- amorphous Si0.56Al0.37Zr0.07O1.656N0.106: r2SCAN+rVV10 (remark: a learned potential made the glass) harmonic heat capacity (100 K) 0.234 J/(g K), harmonic heat capacity (150 K) 0.384 J/(g K), harmonic heat capacity (200 K) 0.513 J/(g K), harmonic heat capacity (250 K) 0.620 J/(g K), harmonic heat capacity (300 K) 0.709 J/(g K), harmonic heat capacity (400 K) 0.838 J/(g K)
- amorphous Hf0.68Zr0.17Al0.1Si0.05O1.418N0.355: r2SCAN+rVV10 (remark: a learned potential made the glass) harmonic heat capacity (500 K) 0.362 J/(g K), harmonic heat capacity (600 K) 0.375 J/(g K)
- amorphous Al53Hf47 oxide: r2SCAN+rVV10 (remark: a learned potential made the glass) harmonic heat capacity (100 K) 0.136 J/(g K), harmonic heat capacity (150 K) 0.216 J/(g K), harmonic heat capacity (200 K) 0.284 J/(g K), harmonic heat capacity (250 K) 0.338 J/(g K), harmonic heat capacity (300 K) 0.379 J/(g K), harmonic heat capacity (400 K) 0.435 J/(g K)
- amorphous Al49Zr20K17B14 oxide: r2SCAN+rVV10 (remark: a learned potential made the glass) harmonic heat capacity (500 K) 0.815 J/(g K), harmonic heat capacity (600 K) 0.855 J/(g K)
- amorphous Ni50Zr50: r2SCAN meta-GGA (remark: a learned potential made the glass) harmonic heat capacity (100 K) 0.225 J/(g K), harmonic heat capacity (150 K) 0.275 J/(g K), harmonic heat capacity (200 K) 0.298 J/(g K), harmonic heat capacity (250 K) 0.310 J/(g K), harmonic heat capacity (300 K) 0.317 J/(g K), harmonic heat capacity (400 K) 0.323 J/(g K)
- amorphous Fe60B32Y8: r2SCAN meta-GGA (remark: a learned potential made the glass) harmonic heat capacity (500 K) 0.524 J/(g K), harmonic heat capacity (600 K) 0.536 J/(g K)
- amorphous Si9Se91: r2SCAN+rVV10 (remark: a learned potential made the glass) harmonic heat capacity (100 K) 0.230 J/(g K), harmonic heat capacity (150 K) 0.271 J/(g K), harmonic heat capacity (200 K) 0.293 J/(g K), harmonic heat capacity (250 K) 0.306 J/(g K), harmonic heat capacity (300 K) 0.314 J/(g K), harmonic heat capacity (400 K) 0.323 J/(g K)
- amorphous 90.5Ga2O3–9.5MgO (mol%): r2SCAN+rVV10 (remark: a learned potential made the glass) harmonic heat capacity (500 K) 0.598 J/(g K), harmonic heat capacity (600 K) 0.620 J/(g K)
- amorphous Al76Si24 oxynitride with 37% N: r2SCAN+rVV10 (remark: a learned potential made the glass) harmonic heat capacity (100 K) 0.203 J/(g K), harmonic heat capacity (150 K) 0.372 J/(g K), harmonic heat capacity (200 K) 0.525 J/(g K), harmonic heat capacity (250 K) 0.653 J/(g K), harmonic heat capacity (300 K) 0.758 J/(g K), harmonic heat capacity (400 K) 0.905 J/(g K)
- amorphous Ti56Ta18Si14Zr12: r2SCAN meta-GGA (remark: a learned potential made the glass; some cells are partly ordered) harmonic heat capacity (100 K) 0.195 J/(g K), harmonic heat capacity (150 K) 0.254 J/(g K), harmonic heat capacity (200 K) 0.284 J/(g K), harmonic heat capacity (250 K) 0.301 J/(g K), harmonic heat capacity (300 K) 0.311 J/(g K), harmonic heat capacity (400 K) 0.321 J/(g K)
- amorphous Co90Hf10: r2SCAN meta-GGA (remark: a learned potential made the glass; some cells are partly ordered) harmonic heat capacity (100 K) 0.203 J/(g K), harmonic heat capacity (150 K) 0.268 J/(g K), harmonic heat capacity (200 K) 0.299 J/(g K), harmonic heat capacity (250 K) 0.317 J/(g K), harmonic heat capacity (300 K) 0.327 J/(g K), harmonic heat capacity (400 K) 0.337 J/(g K)
- amorphous Hf70Zn30 oxide: r2SCAN+rVV10 (remark: a learned potential made the glass) harmonic heat capacity (500 K) 0.353 J/(g K), harmonic heat capacity (600 K) 0.364 J/(g K)
- amorphous 43.7SnO2–41.4ZnO–14.9Ga2O3 (mol%): r2SCAN+rVV10 (remark: a learned potential made the glass) harmonic heat capacity (500 K) 0.506 J/(g K), harmonic heat capacity (600 K) 0.522 J/(g K)
- amorphous 73.5HfO2–20.5Nb2O5–6SiO2 (mol%): r2SCAN+rVV10 (remark: a learned potential made the glass) harmonic heat capacity (500 K) 0.395 J/(g K), harmonic heat capacity (600 K) 0.410 J/(g K)
- amorphous Co65Fe25B10: r2SCAN meta-GGA (remark: a learned potential made the glass; some cells are partly ordered) harmonic heat capacity (500 K) 0.447 J/(g K), harmonic heat capacity (600 K) 0.453 J/(g K)
- amorphous 55.9SiO2–36.6GeO2–7.5Al2O3 (mol%): r2SCAN+rVV10 (remark: a learned potential made the glass) harmonic heat capacity (500 K) 0.801 J/(g K), harmonic heat capacity (600 K) 0.847 J/(g K)
- amorphous 74.7SiO2–20BaO–5.3P2O5 (mol%): r2SCAN+rVV10 (remark: a learned potential made the glass) harmonic heat capacity (500 K) 0.726 J/(g K), harmonic heat capacity (600 K) 0.770 J/(g K)
- amorphous La0.77Lu0.23O1.206N0.196: r2SCAN+rVV10 (remark: a learned potential made the glass) harmonic heat capacity (100 K) 0.161 J/(g K), harmonic heat capacity (150 K) 0.221 J/(g K), harmonic heat capacity (200 K) 0.261 J/(g K), harmonic heat capacity (250 K) 0.286 J/(g K), harmonic heat capacity (300 K) 0.303 J/(g K), harmonic heat capacity (400 K) 0.323 J/(g K)
- amorphous 51.8In2O3–30Ga2O3–18.2ZnO (mol%): r2SCAN+rVV10 (remark: a learned potential made the glass) harmonic heat capacity (100 K) 0.181 J/(g K), harmonic heat capacity (150 K) 0.262 J/(g K), harmonic heat capacity (200 K) 0.324 J/(g K), harmonic heat capacity (250 K) 0.370 J/(g K), harmonic heat capacity (300 K) 0.403 J/(g K), harmonic heat capacity (400 K) 0.444 J/(g K)
- amorphous 81ZrO2–19BaO (mol%): r2SCAN+rVV10 (remark: a learned potential made the glass) harmonic heat capacity (500 K) 0.491 J/(g K), harmonic heat capacity (600 K) 0.506 J/(g K)
- amorphous Fe54Co34Ta12: r2SCAN meta-GGA (remark: a learned potential made the glass) harmonic heat capacity (500 K) 0.337 J/(g K), harmonic heat capacity (600 K) 0.340 J/(g K)
- amorphous Al0.62Si0.38O0.676N0.676: r2SCAN+rVV10 (remark: a learned potential made the glass) harmonic heat capacity (100 K) 0.197 J/(g K), harmonic heat capacity (150 K) 0.362 J/(g K), harmonic heat capacity (200 K) 0.512 J/(g K), harmonic heat capacity (250 K) 0.640 J/(g K), harmonic heat capacity (300 K) 0.744 J/(g K), harmonic heat capacity (400 K) 0.894 J/(g K)
- amorphous 61.4HfO2–20.5Al2O3–18.1TiO2 (mol%): r2SCAN+rVV10 (remark: a learned potential made the glass) harmonic heat capacity (500 K) 0.450 J/(g K), harmonic heat capacity (600 K) 0.468 J/(g K)
- amorphous Nb54Ta37Hf9 oxide: r2SCAN+rVV10 (remark: a learned potential made the glass) harmonic heat capacity (500 K) 0.440 J/(g K), harmonic heat capacity (600 K) 0.456 J/(g K)